1. Ag3Sc3HfS8 (space group C2/m): DFT (r2SCAN) volume 21.2 Å³ per atom
2. bismuth disulfide (BiS2) (space group C2/m), T = 300 K: r2SCAN+rVV10 cubic forces at classical thermal displacements percent of harmonic 19, four phonon percent of heat carrying phonons scattering 12, tunnelling percent of conductivity 12